Formula; System; Theory; Remark; Result
gas-phase protolytic ligand exchange between TaI5 and (CH3)2NNH2 forming Ta(CH3N(CH3)NH)I4 and HI; -; r2SCAN-D4//ωB97X-D3(BJ); the same calculation in ωB97M-V missed its lab check on activation energies; transition-state enthalpy at 298 K (relative to the separated reactants, singlet path, step 2 of 2) -41.0 kJ/mol
(001)-oriented polar orthorhombic HfO2 (space group Pca2_1) between short-circuited (110)-oriented molybdenum electrodes; 8 cation planes thick, bcc Mo strained to fit the film, abrupt single-domain model, polarization counted from cubic fluorite, with 1/2 N added for each outermost cation at its top interface, polarized away from the top interface; LDA on r2SCAN+rVV10 geometries; the same calculation in HSE06 missed its lab check; "electron barrier (interface that the polarization points away from) 1.58 eV; electron barrier (interface that the polarization points toward) 1.98 eV; hole barrier (interface that the polarization points away from) 2.74 eV; hole barrier (interface that the polarization points toward) 2.33 eV"